Simulation summary

We ran r2SCAN+rVV10 on Tl2Tb2HfS6 (space group C2/m) and found that its hole mass (normal to the ab plane) is 0.25 m_e, its hole mass (along b) is 0.88 m_e and its hole mass (along a) is 1.2 m_e.
When antimony-121 Mössbauer spectra of Zr2Rh2BiSb (space group Pm) is calculated with r2SCAN, the mean isomer shift against InSb is 2.50 mm/s.
When La3Mg2Ni4 (space group C2/m) is calculated with r2SCAN, the resistivity times mean free path along worst axis is 43.0 ×10⁻¹⁶ Ω m².
We ran r2SCAN+rVV10 on Cs2Hf(BO3)2 (space group R-3m) and found that its energy of formation is -2.86 eV per atom.